Calculated properties

We ran rev-vdW-DF2//r2SCAN+rVV10 on 2,2,6,6-tetramethyl-3,5-heptanedione (enol) adsorbed on hydroxylated monoclinic HfO2(-111), with 2.3 terminal OH and 2.3 bridging OH per nm² (coverage 0.57 per nm², reacted: split into C11H19O2 (on Hf) and H (on O), 1 O-H bond opened) (remark: not checked against measurements; other products may be lower) and found that its reactive adsorption energy E_ads vs. gas-phase adsorbate (more negative = stronger binding) is -1.63 eV. We ran r2SCAN+rVV10 on a surface Si atom (bonded to H and 3 Si; 0.3 Å below the adsorbate-free surface's top heavy atom) beside reacted H2Se (split into HSe (on Si) and H (on Si)) on clean Si(100)-p(2×2) with buckled dimers (adsorption density 0.85 nm⁻²) (remark: other products may be lower) and found that its Si–H bond length is 1.49 Å, its smallest bond length d(Si–Si) is 2.35 Å and its longest Si–Si bond is 2.38 Å. We ran PBE0-D3(BJ)/SMD//B3LYP-D4 with 12 explicit outer waters on [Ni(NH₃)(H₂O)₅]²⁺(aq) ⇌ [Ni(NH₃)(OH)(H₂O)₄]⁺(aq) + H⁺(aq) (remark: the same calculation in ωB97M-V/SMD missed its lab check; the method's mean absolute error on like measurements is 2.2 log units) and found that its −log K_a at 25 °C is 6.0. We ran harmonic transition-state theory on RPBE//rev-vdW-DF2 on the elementary step CHNH* + * → CNH* + H* on NbSi₂(101̄2) with Si termination and found that its log10 of the forward rate constant in s⁻¹ at 200 °C is 2.6, its log10 of the forward rate constant in s⁻¹ at 300 °C is 4.4, its log10 of the forward rate constant in s⁻¹ at 400 °C is 5.8 and its lg(k_rev/s⁻¹) at 300 °C, site-normalised, unit coverages is 3.3. We ran RPBE//rev-vdW-DF2 on O2 adsorbed on Ru(0001) precovered with 0.6 cymene per nm² (1.59 nm² cell, cymene: p-cymene) (remark: the same calculation in rev-vdW-DF2 missed its lab check on clean surfaces; an adsorbed state may be short-lived) and found that its ΔE_ads (negative for stable adsorption) is -1.43 eV. When gaseous SiCl2(PH3) (name: dichloro(phosphine)silicon) is calculated with ωB97M-V without VV10//ωB97X-D3(BJ), the dipole moment μ is 4.49 D. We ran HSE06 on Ag incorporated on the Si sublattice in β-trisilicon tetranitride (using elemental reference phases for the atomic chemical potentials) (remark: not checked against measurements) and found that its defect formation energy of the -3 charge state for E_F at the valence band edge is 17.26 eV. We ran LAK on r2SCAN geometries on an O atom (bonded to 3 In and 1 Ga; 2.95 Å from the defect) at an O vacancy (charge 0; the missing O was bonded to 2 In and 1 Zn; nearest metals Zn at 1.6 Å, In at 1.9 Å, In at 1.9 Å, Ga at 3.3 Å and Zn at 3.6 Å) in a-InGaZnO₄ cooled at a rate of 3 × 10¹² K/s (remark: such values missed their lab check; a learned potential made the glass) and found that its C_Q(¹⁷O) is 1.60 MHz. We ran r2SCAN+rVV10 on the reaction O-[C4H11Si]* + MoCl5 → O-MoCl4* + [C4H11Si]Cl at a full inhibitor layer of butylsilane (bound by SiH3(nBu) + H* → SiC4H11* + H2; 2.7 per nm²) on a-Al₂O₃ slab with 7.2 surface OH per nm² (1.11 nm² supercell) (remark: an unconfirmed saddle; one patch of a glass that a learned potential made; the slab has a lower form) and found that its reacting Si-Cl distance at the transition state is 2.30 Å, its reacting Mo-O distance at the transition state is 1.91 Å, its reacting Si-O distance at the transition state is 1.94 Å and its reacting Mo-Cl distance at the transition state is 2.50 Å. When wurtzite-structure AlN containing 25 at.% beryllium and 25 at.% silicon relative to total cations (unstressed, disorder represented by a single Al₂₄Be₁₂Si₁₂N₄₈ quasirandom cell) is calculated with PBEsol, the ε_⊥(0) relative to c at fixed strain is 9.36 and the static dielectric tensor component ε_33 at fixed strain is 10.63. When the reaction O-SiH(NMe2)2* → O-SiH2(NMe2)* + MeN=CH2 (β-hydride elimination; following O-H* + SiH(NMe2)3 → O-SiH(NMe2)2* + HNMe2; the grafted Si is bonded to one O of the surface) on amorphous SiO2 with 4.1 OH per nm² (1.45 nm² cell) is calculated with ωB97M-V//r2SCAN+rVV10 (remark: not checked against measurements; one patch of a glass that a learned potential made), the E_rxn to fully separated products is 2.27 eV, the reaction energy to separated products at the most favorable site found is 2.11 eV, the reaction energy to the adsorbed products, before desorption is 1.53 eV and the desorption energy of the volatile product is 0.74 eV. We ran HSE06 (relaxed in HSE06) on an O vacancy in amorphous In-Zn oxide (In:Zn = 2:1) (Fermi level at the conduction band minimum, against ½O2) (remark: a learned potential made the glass; not checked against measurements) and found that its inter-sample standard deviation of the defect formation energy at its most stable site, charge +2 is 0.16 eV and its inter-sample standard deviation of the defect formation energy at its most stable site, charge 0 is 0.19 eV. We ran r2SCAN+rVV10 on rev-vdW-DF2 geometries on an ordered monolayer of the phosphonic acid C12H11O3P (R-PO(OH)2 → RPO3H* + H*, R = biphenyl-4-yl, H* on a surface anion) on bare anatase TiO2(101) (5.17 molecules per nm², 2 per cell) (remark: this kind of calculation missed its lab check; such changes were mostly too negative; not every molecule is bonded to the surface; protons moved, so the layer isn't quite the equation's product) and found that its work function change upon coating (vacuum level shift, no band bending) is -1.75 eV. When a Cl atom (in Cl3Si; bonded to Si; one of 3 alike) of reacted SiCl4 (split into Cl3H2NSi (with NH2 from the slab, with no bond to the surface) and Cl (on Al)) on AlN(0001) with NH₃ adsorbed on a quarter of the first-layer Al atoms and NH₂ on all the others (adsorption density 1.00 nm⁻²) is calculated with PBEsol ΔSCF on r2SCAN+rVV10 geometries (remark: its lab check passed, but had no case like this; the slab has an unscreened polarization field; the slab's own field lowers the top's lines by roughly 0.55 eV against the substrate's; other products may be lower), the binding energy E_b of the chlorine 2p3/2 level with respect to the vacuum level of the surface without adsorbates (calibrated to one measured line) is 204.65 eV. When the Σ3(778̄)/(1̄1̄4)[11̄0] asymmetric tilt GB in bcc W is calculated with LAK + Landauer transport (remark: the same calculation in r2SCAN missed its lab check), the area-specific resistance is 1.38 fΩ m², the mean electron reflection probability for incidence from the (778̄) grain is 49.8 %, the mean electron reflection probability for incidence from the (1̄1̄4) grain is 51.7 % and the Landauer conductance per unit area is 0.3686 ×10¹⁵ S/m². When atomic sulfur on Al(111) (2.0 S atoms per nm², energetically preferred site) is calculated with RPBE on rescaled rev-vdW-DF2 geometries (remark: the same calculation in rev-vdW-DF2 missed its lab check on pure metals), the E_ads(S) vs. H₂S(g) − H₂(g) (exothermic if < 0) is -1.45 eV. When an In atom (with a share of the trapped electrons; neighbours O at 2.13, 2.15, 2.27 and 2.35 Å; nearest metal Zn at 2.70 Å; 6.16 Å from the defect) at interstitial H (charge -1; as a hydroxyl; nearest metals Zn at 2.4 Å, In at 2.5 Å, Zn at 2.6 Å, In at 2.6 Å and Zn at 2.8 Å) in amorphous InZnO_x (In/Zn = 1/3) is calculated with LAK ΔSCF on r2SCAN geometries (remark: not checked against measurements; a learned potential made the glass; metals trap two of the electrons, and in HSE06 such forms are almost never as stable as charge +1; includes a lasting rearrangement of the glass; without the cell's charged background, about 0.2 eV higher per unit of positive charge), the In 3d chemical shift in binding energy, referenced to the average of all In sites in the defect-free film is -0.40 eV. We ran r2SCAN+rVV10 on tBuOH adsorbed on bare Mo(110) (coverage 0.89 per nm², intact) and found that its shortest bond from adsorbate O to surface Mo is 2.36 Å, its largest-magnitude change in C-O bond length on adsorption (signed) is 0.071 Å, its largest-magnitude change in O-H bond length on adsorption (signed) is 0.017 Å and its largest change in carbon-carbon bond length on adsorption is -0.011 Å. We ran RPBE//rev-vdW-DF2 on Pt(MeCp) adsorbed on Si-terminated PtSi(011) (axes b < a < c) (remark: the same calculation in rev-vdW-DF2 missed its lab check) and found that its E_f [reference phases: Pt(s), CH₄(g), H₂(g)] is 6.87 eV. We ran harmonic transition-state theory on optB88-vdW//rev-vdW-DF2 on the elementary step SiHCl₂* + * → SiHCl* + Cl* on TaSi₂(101̄2) with Si termination (remark: the same calculation in rev-vdW-DF2 missed its lab check on barriers) and found that its log10 of the forward rate constant in s⁻¹ at 200 °C is 9.0, its log10 of the forward rate constant in s⁻¹ at 300 °C is 9.6, its log10 of the forward rate constant in s⁻¹ at 400 °C is 10.0 and its lg(k_rev/s⁻¹) at 300 °C, site-normalised, unit coverages is 6.1. When YCoGe₂ (space group Cmcm) (crystal structure from r2SCAN, cell edges c, a, b in order of increasing length) is calculated with r2SCAN + Boltzmann transport with a constant mean free path (remark: not checked against measurements), the [ρ(B) − ρ(0)]/ρ(0) (orbital, B ⊥ J, mean of three axes, Bλ = 100 T nm) is 1.5 %, the [ρ(B) − ρ(0)]/ρ(0) (orbital, B ⊥ J, mean of three axes, Bλ = 1000 T nm) is 38 %, the ordinary (orbital) longitudinal magnetoresistance averaged over three axes at a field–mean-free-path product of 100 T nm is 0.70 % and the ordinary (orbital) longitudinal magnetoresistance averaged over three axes at a field–mean-free-path product of 1000 T nm is 18 %. When an O vacancy in amorphous In-Zn oxide (In:Zn = 1:5) is calculated with HISS (remark: a learned potential made the glass; not checked against measurements; some of its traps are shallow in r2SCAN, and may ionise in a larger cell), the transition energy E(+2/0), standard deviation over sites is 0.39 eV, the site-to-site variation (standard deviation) of the +2/0 level, after any energetically favourable hop at each charge is 0.36 eV and the σ of ε(+2/0) over sites, both charges on the same site is 0.34 eV. When a C atom (in C8H8O2Ru; bonded to O and Ru, and to Cu of the surface; one of 2 alike) of reacted tricarbonyl(1,3-cyclohexadiene)ruthenium (split into C8H8O2Ru (on Cu) and CO (on Cu)) on adsorbate-free Cu(111) (adsorption density 1.14 nm⁻²) is calculated with r2SCAN+rVV10 (remark: other products may be lower), the C–O bond length is 1.16 Å, the C–Ru bond length is 1.91 Å, the adsorbate–substrate bond distance d(C–Cu) is 2.21 Å and the height z (z = 0 at the top heavy atom of the adsorbate-free surface) is 2.3 Å. When the gas-phase reaction HfCl4 + SiH(NH2)3 → HfHCl3 + SiCl(NH2)3 (second reactant: a molecular model of a hydride on nitride; surface modeled: silicon nitride) is calculated with transition-state theory with Eckart tunneling on PBE0-D3(BJ)//ωB97X-D3(BJ) (remark: not checked against measurements; in ωB97M-V at 300 °C it's limited by the products' separation, so only an upper bound; the pair has a much lower bound form, so the molecule may stay on the site instead; another of the model's groups binds in the highest saddle, which may lie too low; a lower saddle may exist; overstated, as the saddle lies below the reactants; the pair may be trapped as a complex), the log10 of the bimolecular rate constant in cm³/(molecule·s) at 100 °C (high-pressure limit) is -20.5, the log10 of the bimolecular rate constant in cm³/(molecule·s) at 200 °C (high-pressure limit) is -18.0, the log10 of the bimolecular rate constant in cm³/(molecule·s) at 300 °C (high-pressure limit) is -16.3 and the log10 of the bimolecular rate constant in cm³/(molecule·s) at 400 °C (high-pressure limit) is -15.6.